Zr6CuZn [Pm-3, cubic] / r²SCAN / electric field gradient Vzz at Zr 13.9 ×10²¹ V/m² / quadrupole asymmetry parameter for zirconium 0.10 / magnitude of CQ(Zr) 59.1 MHz / highest Zr NQR frequency 17.7 MHz / electric field gradient Vzz at Cu 0.00 ×10²¹ V/m² / electric field gradient Vzz at Zn 0.00 ×10²¹ V/m²
CuPtAsO6 [C2/c, monoclinic] / r2SCAN+U / electric field gradient Vzz at Cu -22.2 ×10²¹ V/m² / quadrupole asymmetry parameter for copper 0.19 / magnitude of CQ(Cu) 118 MHz / highest Cu NQR frequency 59.3 MHz / electric field gradient Vzz at As 4.12 ×10²¹ V/m² / quadrupole asymmetry parameter for arsenic 0.40
Mg3Pd2In9 [Immm, orthorhombic] / r²SCAN / electric field gradient Vzz at Pd 2.42 ×10²¹ V/m² / quadrupole asymmetry parameter for palladium 0.53 / magnitude of CQ(Pd) 38.6 MHz / highest Pd NQR frequency 11.0 MHz
Cu2InS3 [Cc, monoclinic] / r²SCAN / electric field gradient Vzz at In 4.11 ×10²¹ V/m² / quadrupole asymmetry parameter for indium 0.91 / magnitude of CQ(In) 76.7 MHz / highest In NQR frequency 11.9 MHz
CaV4O4(PO4)4 [P-1, triclinic] / r2SCAN+U / electric field gradient Vzz at Ca 3.52 ×10²¹ V/m² / quadrupole asymmetry parameter for calcium 0.67 / magnitude of CQ(Ca) 3.47 MHz / highest Ca NQR frequency 0.709 MHz
TmNiGe [Pnma] / r²SCAN / electric field gradient Vzz at Ni 3.09 ×10²¹ V/m² / quadrupole asymmetry parameter for nickel 0.74 / magnitude of CQ(Ni) 12.1 MHz / highest Ni NQR frequency 6.59 MHz / electric field gradient Vzz at Ge 6.70 ×10²¹ V/m² / quadrupole asymmetry parameter for germanium 0.28
Y3Mg2RhIr2Zn [Amm2, orthorhombic] / r²SCAN / electric field gradient Vzz at Zn 2.16 ×10²¹ V/m² / quadrupole asymmetry parameter for zinc 0.88 / magnitude of CQ(Zn) 6.38 MHz / highest Zn NQR frequency 1.72 MHz
La2Pd3CuSb4 [P-4m2, tetragonal] / r²SCAN / electric field gradient Vzz at La 2.66 ×10²¹ V/m² / quadrupole asymmetry parameter for lanthanum 0.63 / magnitude of CQ(La) 13.2 MHz / highest La NQR frequency 2.72 MHz / electric field gradient Vzz at Cu -0.83 ×10²¹ V/m² / quadrupole asymmetry parameter for copper 0.00
LiAl2(OH)6Cl [P63/mcm] / r2SCAN+rVV10 / electric field gradient Vzz at Li 0.071 ×10²¹ V/m² / quadrupole asymmetry parameter for lithium 0.00 / magnitude of CQ(Li) 0.068 MHz / highest Li NQR frequency 0.034 MHz / electric field gradient Vzz at Al 0.138 ×10²¹ V/m² / quadrupole asymmetry parameter for aluminum 0.00
Ba2Pt3AuSn4 [P-4m2, tetragonal] / r²SCAN / electric field gradient Vzz at Ba 2.01 ×10²¹ V/m² / quadrupole asymmetry parameter for barium 0.42 / magnitude of CQ(Ba) 11.5 MHz / highest Ba NQR frequency 5.91 MHz
Sc3CuAl3Ge2 [P-62m, hexagonal] / r²SCAN / electric field gradient Vzz at Sc 0.56 ×10²¹ V/m² / quadrupole asymmetry parameter for scandium 0.56 / magnitude of CQ(Sc) 2.97 MHz / highest Sc NQR frequency 0.616 MHz / electric field gradient Vzz at Cu -1.77 ×10²¹ V/m² / quadrupole asymmetry parameter for copper 0.00
Zr4Ni2S [C2/m] / r²SCAN / electric field gradient Vzz at Ni 6.64 ×10²¹ V/m² / quadrupole asymmetry parameter for nickel 0.80 / magnitude of CQ(Ni) 26.0 MHz / highest Ni NQR frequency 14.3 MHz / electric field gradient Vzz at S -1.13 ×10²¹ V/m² / quadrupole asymmetry parameter for sulfur 0.91
SrY3Pt8 [P3m1] / r²SCAN / electric field gradient Vzz at Sr 0.06 ×10²¹ V/m² / quadrupole asymmetry parameter for strontium 0.00 / magnitude of CQ(Sr) 0.458 MHz / highest Sr NQR frequency 0.076 MHz
NaFeN [P21/c, monoclinic] / r²SCAN / electric field gradient Vzz at Na -1.08 ×10²¹ V/m² / quadrupole asymmetry parameter for sodium 0.56 / magnitude of CQ(Na) 2.73 MHz / highest Na NQR frequency 1.43 MHz / electric field gradient Vzz at Fe 8.10 ×10²¹ V/m² / quadrupole asymmetry parameter for iron 0.90
RbV2AsO8 [P-3, trigonal] / r²SCAN / electric field gradient Vzz at Rb 1.56 ×10²¹ V/m² / quadrupole asymmetry parameter for rubidium 0.00 / magnitude of CQ(Rb) 5.02 MHz / highest Rb NQR frequency 2.51 MHz / electric field gradient Vzz at V -1.74 ×10²¹ V/m² / quadrupole asymmetry parameter for vanadium 0.00
CaScNi2Ga [Imm2, orthorhombic] / r²SCAN / electric field gradient Vzz at Ga 7.94 ×10²¹ V/m² / quadrupole asymmetry parameter for gallium 0.57 / magnitude of CQ(Ga) 32.8 MHz / highest Ga NQR frequency 17.3 MHz
InSn2S3 [Immm, orthorhombic] / r²SCAN / electric field gradient Vzz at In -0.21 ×10²¹ V/m² / quadrupole asymmetry parameter for indium 0.19 / magnitude of CQ(In) 3.91 MHz / highest In NQR frequency 0.649 MHz
La4TaN5 [I4, tetragonal] / r²SCAN / electric field gradient Vzz at La -12.4 ×10²¹ V/m² / quadrupole asymmetry parameter for lanthanum 0.78 / magnitude of CQ(La) 61.6 MHz / highest La NQR frequency 12.3 MHz / electric field gradient Vzz at Ta 37.2 ×10²¹ V/m² / quadrupole asymmetry parameter for tantalum 0.00
Ba6Rh2Te [P-31m, trigonal] / r²SCAN / electric field gradient Vzz at Te 0.25 ×10²¹ V/m² / quadrupole asymmetry parameter for tellurium 0.00
SrCaAsI [R3m] / r2SCAN+rVV10 / electric field gradient Vzz at Sr 2.43 ×10²¹ V/m² / quadrupole asymmetry parameter for strontium 0.00 / magnitude of CQ(Sr) 17.9 MHz / highest Sr NQR frequency 2.99 MHz / electric field gradient Vzz at Ca 2.03 ×10²¹ V/m² / quadrupole asymmetry parameter for calcium 0.00
Ti2IrAl3 [P63/mmc] / r²SCAN / electric field gradient Vzz at Ti 0.36 ×10²¹ V/m² / quadrupole asymmetry parameter for titanium 0.00 / magnitude of CQ(Ti) 2.12 MHz / highest Ti NQR frequency 0.455 MHz / electric field gradient Vzz at Al -1.37 ×10²¹ V/m² / quadrupole asymmetry parameter for aluminum 0.74
NiNb3Se6 [P6322, hexagonal] / r²SCAN / electric field gradient Vzz at Ni -0.61 ×10²¹ V/m² / quadrupole asymmetry parameter for nickel 0.00 / magnitude of CQ(Ni) 2.38 MHz / highest Ni NQR frequency 1.19 MHz / electric field gradient Vzz at Se 8.69 ×10²¹ V/m² / quadrupole asymmetry parameter for selenium 0.42
NaPb2IO6 [P21/c] / r²SCAN / electric field gradient Vzz at Na 0.52 ×10²¹ V/m² / quadrupole asymmetry parameter for sodium 0.53 / magnitude of CQ(Na) 1.30 MHz / highest Na NQR frequency 0.681 MHz / electric field gradient Vzz at Pb -10.8 ×10²¹ V/m² / quadrupole asymmetry parameter for lead 0.62
Ba2RuCuGa6 [R-3m, rhombohedral] / r²SCAN / electric field gradient Vzz at Ga -9.80 ×10²¹ V/m² / quadrupole asymmetry parameter for gallium 0.14 / magnitude of CQ(Ga) 40.5 MHz / highest Ga NQR frequency 20.3 MHz
Zn2FeWO6 [P21/c, monoclinic] / r2SCAN+U / electric field gradient Vzz at Zn -4.77 ×10²¹ V/m² / quadrupole asymmetry parameter for zinc 0.38 / magnitude of CQ(Zn) 14.1 MHz / highest Zn NQR frequency 4.10 MHz / electric field gradient Vzz at Fe 11.4 ×10²¹ V/m² / quadrupole asymmetry parameter for iron 0.43
Au2AgAl [Imm2, orthorhombic] / r²SCAN / electric field gradient Vzz at Ag -3.89 ×10²¹ V/m² / quadrupole asymmetry parameter for silver 0.26 / electric field gradient Vzz at Al -0.51 ×10²¹ V/m² / quadrupole asymmetry parameter for aluminum 0.21 / magnitude of CQ(Al) 1.80 MHz / highest Al NQR frequency 0.535 MHz
NaYbIrH6 [F-43m, cubic] / r²SCAN / electric field gradient Vzz at Na 0.00 ×10²¹ V/m² / electric field gradient Vzz at Yb 0.00 ×10²¹ V/m² / electric field gradient Vzz at Ir 0.00 ×10²¹ V/m² / electric field gradient Vzz at H 1.09 ×10²¹ V/m² / quadrupole asymmetry parameter for hydrogen 0.15 / magnitude of CQ(H) 0.076 MHz
TiAl2Ge [I4/mmm, tetragonal] / r²SCAN / electric field gradient Vzz at Ti -4.03 ×10²¹ V/m² / quadrupole asymmetry parameter for titanium 0.00 / magnitude of CQ(Ti) 24.0 MHz / highest Ti NQR frequency 5.15 MHz / electric field gradient Vzz at Al 0.55 ×10²¹ V/m² / quadrupole asymmetry parameter for aluminum 0.00
Ca2Au2Sn3 [C2/m, monoclinic] / r²SCAN / electric field gradient Vzz at Ca 1.23 ×10²¹ V/m² / quadrupole asymmetry parameter for calcium 0.25 / magnitude of CQ(Ca) 1.22 MHz / highest Ca NQR frequency 0.259 MHz
FrBaTaS4 [P21/m, monoclinic] / r2SCAN+rVV10 / electric field gradient Vzz at Fr 9.52 ×10²¹ V/m² / quadrupole asymmetry parameter for francium 0.05 / electric field gradient Vzz at Ba -7.92 ×10²¹ V/m² / quadrupole asymmetry parameter for barium 0.73 / magnitude of CQ(Ba) 45.2 MHz / highest Ba NQR frequency 24.5 MHz
Cs2LiGdCl6 [Fm-3m] / r2SCAN+rVV10 / electric field gradient Vzz at Cs 0.00 ×10²¹ V/m² / electric field gradient Vzz at Li 0.00 ×10²¹ V/m² / electric field gradient Vzz at Gd 0.00 ×10²¹ V/m² / electric field gradient Vzz at Cl 3.75 ×10²¹ V/m² / quadrupole asymmetry parameter for chlorine 0.00 / magnitude of CQ(Cl) 7.41 MHz
pyrochlore Gd2Mn2O7 / r2SCAN+U / electric field gradient Vzz at Gd -26.5 ×10²¹ V/m² / quadrupole asymmetry parameter for gadolinium 0.00 / magnitude of CQ(Gd) 815 MHz / highest Gd NQR frequency 407 MHz / electric field gradient Vzz at Mn 2.27 ×10²¹ V/m² / quadrupole asymmetry parameter for manganese 0.00